| Crystal | System | Functional | Remark | Segregation energy from its most stable site in bulk Cu (negative if bound) (most stable site) [eV] |
|---|---|---|---|---|
| N at the Σ5(001) twist GB in fcc Cu | 1.56 solute atoms per nm² | r2SCAN meta-GGA | this method missed its lab check | -0.64 |